## Hf3Cr2C2N3 [R3m], P substituting for N (site 1 of 3), 1 in 12
PBEsol+DMFT results
largest long-lived d-shell local moment in the paramagnetic state: 2.127 μ_B
highest instantaneous on-site magnetic moment of the d electrons: 2.652 μ_B

## TiVO4 [#109]
PBEsol+DMFT results
largest long-lived d-shell local moment in the paramagnetic state: 0.748 μ_B
highest instantaneous on-site magnetic moment of the d electrons: 1.575 μ_B

## HfCrP, (001)-oriented slab, roughly 8 Å in thickness, outermost Hf sites occupied by Zr
PBEsol+DMFT results
largest long-lived d-shell local moment in the paramagnetic state: 0.457 μ_B
highest instantaneous on-site magnetic moment of the d electrons: 2.074 μ_B
quasiparticle mass enhancement factor m*/mb: 1.278

## Sc3Rh2Al [#123]
PBEsol+DMFT results
largest long-lived d-shell local moment in the paramagnetic state: 0.054 μ_B
highest instantaneous on-site magnetic moment of the d electrons: 1.194 μ_B